Simulation summary

MgSO4 (I41/amd) by an optimally tuned hybrid (PBE-based) => calculated E$_{g}$^dir − E$_{g}$ (optimally tuned hybrid) 0.00 eV, optimally tuned short-range exact-exchange fraction 36.5 %, mean-square spread of the Wannier orbital chosen for optimal tuning 1.61 Å²
zirconium trichloride (P-1, #2) by r²SCAN+D4 => total magnetic moment per atom 0.00 μB per atom